Calculated properties

Compound	Case	Theory	Remark	Isotropic component of the ¹⁷⁷Hf hyperfine tensor [MHz]	Axial part (A∥ − A_iso)/2 of the ¹⁷⁷Hf hyperfine tensor [MHz]
monoclinic hafnium oxide	pair made of a tin substitutional on hafnium and a titanium substitutional on hafnium (Sn_Hf–Ti_Hf), charge +1, spin 1/2, about C1 symmetry, nucleus: Hf with 7 O at 2.03 to 2.23 Å, 2.23 Å from the atom with the most spin	DFT-HSE06	hardly checked against measurements for such a metal; the isotropic part lacks core polarization	-13.8	-0.67